First-principles data

formula  case  method  remark  result
amorphous InGaZnO4  O atom (bonded to 3 In and 1 Zn; to 2 In and 1 Zn without the defect; 3.86 Å from the defect) at an O vacancy (charge 0; the missing O was bonded to 2 Ga and 1 Zn; nearest metals In at 2.1 Å, Zn at 2.1 Å, Ga at 2.2 Å, Ga at 2.9 Å and In at 3.2 Å)  r²SCAN  such values missed their lab check; a learned potential made the glass  electric quadrupole coupling constant C_Q of the O-17 nucleus -2.54 MHz; electric-field-gradient (EFG) asymmetry η 0.88
amorphous mixed oxide of indium, gallium and zinc in the atomic proportions 4:1:1  O atom (bonded to 4 In; 3.70 Å from the defect) at interstitial H (charge +1; as a hydroxyl; nearest metals Zn at 2.4 Å, In at 2.5 Å, In at 2.6 Å, In at 2.7 Å and In at 2.7 Å)  r²SCAN  such values missed their lab check; a learned potential made the glass  electric quadrupole coupling constant C_Q of the O-17 nucleus 1.94 MHz; electric-field-gradient (EFG) asymmetry η 0.75
amorphous mixed oxide of indium, gallium and zinc in the atomic proportions 1:1:2  O atom (bonded to 2 In, 1 Ga and 1 Zn; 3.70 Å from the defect) at interstitial H (charge -1; as a hydroxyl; nearest metals Zn at 2.5 Å, In at 2.6 Å, Zn at 2.6 Å, Zn at 2.9 Å and Zn at 3.0 Å)  r²SCAN  such values missed their lab check; a learned potential made the glass; it may ionize in a larger cell; metals trap two of the electrons, and in HSE06 such forms are almost never as stable as charge +1; includes a lasting rearrangement of the glass; the sign means little, as η is near 1  electric quadrupole coupling constant C_Q of the O-17 nucleus 2.86 MHz; electric-field-gradient (EFG) asymmetry η 0.95
amorphous mixed oxide of indium, gallium and zinc in the atomic proportions 5:1:3  O atom (bonded to 1 Ga and 3 Zn; 3.28 Å from the defect) at an O vacancy (charge 0; the missing O was bonded to 1 Ga and 2 Zn; nearest metals Ga at 1.6 Å, Zn at 1.7 Å, Zn at 1.8 Å, In at 3.0 Å and Ga at 3.4 Å)  r²SCAN  such values missed their lab check; a learned potential made the glass  electric quadrupole coupling constant C_Q of the O-17 nucleus -1.61 MHz; electric-field-gradient (EFG) asymmetry η 0.71
amorphous mixed oxide of indium, gallium and zinc in the atomic proportions 1:3:2  O atom (bonded to 1 In and 2 Ga; 3.93 Å from the defect) at interstitial H (charge +1; as a hydroxyl; nearest metals Zn at 2.4 Å, Zn at 2.5 Å, In at 2.6 Å, Ga at 2.6 Å and In at 2.7 Å)  r²SCAN  such values missed their lab check; a learned potential made the glass  electric quadrupole coupling constant C_Q of the O-17 nucleus 6.45 MHz; electric-field-gradient (EFG) asymmetry η 0.54
amorphous In-Ga mixed oxide with a molar In-to-Ga ratio of 1:1  O atom (bonded to 3 In and 1 Ga; 3.43 Å from the defect) at interstitial H (charge +1; as a hydroxyl; nearest metals Ga at 2.4 Å, In at 2.6 Å, Ga at 2.9 Å, In at 3.0 Å and In at 3.2 Å)  HSE06 on r2SCAN geometries  such values missed their lab check; a learned potential made the glass  electric quadrupole coupling constant C_Q of the O-17 nucleus 3.50 MHz
amorphous In-Ga-Zn oxide (In:Ga:Zn = 1:1:4)  O atom (of a hydroxyl; neighbours Zn at 2.01 Å (which has 4 O), In at 2.19 Å (6 O), Zn at 2.28 Å (5 O); H at 0.974 Å; 0.97 Å from the defect) at an O vacancy holding two H (charge +2; as one H on metal and a hydroxyl; the missing O was bonded to 2 Ga and 1 Zn; nearest metals Ga at 1.8 Å, Zn at 1.9 Å, Ga at 2.0 Å, Ga at 3.2 Å and Ga at 3.4 Å)  LAK on r2SCAN geometries  such values missed their lab check; a learned potential made the glass  electric quadrupole coupling constant C_Q of the O-17 nucleus -5.97 MHz; electric-field-gradient (EFG) asymmetry η 0.62
amorphous In-Ga mixed oxide with a molar In-to-Ga ratio of 3:1  O atom (bonded to 3 In; 3.35 Å from the defect) at an O vacancy holding two H (charge +2; as one H on metal and a hydroxyl; the missing O was bonded to 2 In and 2 Ga; nearest metals Ga at 2.0 Å, In at 2.2 Å, Ga at 2.2 Å, In at 2.7 Å and Ga at 3.4 Å)  r²SCAN  such values missed their lab check; a learned potential made the glass  electric quadrupole coupling constant C_Q of the O-17 nucleus 3.22 MHz; electric-field-gradient (EFG) asymmetry η 0.10